Simulation summary

Calculations on a Sr atom occupying a Rb lattice site in 6H-F3MgRb (Wyckoff 2b, (x, y, z) = (0, 0, 0.25)) with r²SCAN with HSE06 band edges (remark: further charges may be stable) yield an unpaired electron count at charge +1 of 0.00 and an unpaired electron count at charge 0 of 1.
Calculations on a C atom occupying a P lattice site in MgP2Si in Pna21, #33 (Wyckoff site 4a, (x, y, z) = (0.05, 0.61, 0.36), atomic chemical potentials minimizing the defect formation energy) with r²SCAN with HSE06 band edges (remark: further charges may be stable) yield a formation energy E_f of the defect with charge +1 for a Fermi level at the top of the valence band of 2.75 eV, a formation energy E_f of the defect with charge 0 for a Fermi level at the top of the valence band of 2.72 eV and a formation energy E_f of the defect with charge -1 for a Fermi level at the top of the valence band of 3.07 eV.
With HSE06, we obtain for a Si atom occupying a Ga lattice site in AlGaO3 in R32, #155 a charge-state transition level (+/0) referenced to the VBM of 6.00 eV and a charge-state transition level (+/0) under the CBM of 0.03 eV.
With HSE06, we obtain for a (001) slab of C3H10N2TeZn in Pbcm, #57 (terminated by H over H and N, from the bulk band edges) an ionization potential of 4.61 eV.
Calculations on a (001) slab of MnO8Sb2Sn in Cmmm, #65 (terminated by half a layer of MnO2 over SbO2) with r2SCAN yield an outward relaxation of surface Mn atoms relative to the slab center of 0.03 angstrom and an outward relaxation of surface O atoms relative to the slab center of 0.05 angstrom.
With r²SCAN+rVV10 with HSE06 band edges, we obtain for a Sb atom occupying a Sn lattice site in FO3PSn in P21/c, #14 (remark: further charges may be stable) a charge-state transition level (+/0) referenced to the VBM of 2.96 eV, a charge-state transition level (+/0) under the CBM of 1.50 eV, a charge-state transition level (0/-) referenced to the VBM of 3.10 eV and a charge-state transition level (0/-) under the CBM of 1.35 eV.
Calculations on Fe3MgO12Sr4 in Im-3m, #229 with r2SCAN yield an on-site magnetic moment m_Fe of 2.64 μB.
With r2SCAN, we obtain for the (001) surface of EuRhGe3 in I4mm (ending in half a plane of Eu over Ge and, on the other side, ending in half a plane of Eu over Rh) an avg. surface energy γ_s of 1.37 J/m^2 and a mean direction-averaged surface stress (tensile positive) of 0.6 N/m.